## wurtzite gallium nitride, Li–O defect pair (Li_Ga–O_N), total magnetization (μB): 2 for q = +1, 1 for q = 0
DD-r2SCAN results
remark: such values missed their lab check
vertical transition energy for radiative electron capture, initial charge state +1: 2.51 eV
Franck-Condon photoionization energy for hole release from charge +1: 1.18 eV

## corundum (alumina), interstitial W atom, net spin moment: 0 μB for charge +6, 1 μB for charge +5, metastable defect configuration for charge +5
HISS results
remark: the same atoms are lower as another defect; one charge is never the lowest (negative U); an unsure charge correction; such values missed their lab check
vertical transition energy for radiative electron capture, initial charge state +6: 7.55 eV
Franck-Condon photoionization energy for hole release from charge +6: 1.90 eV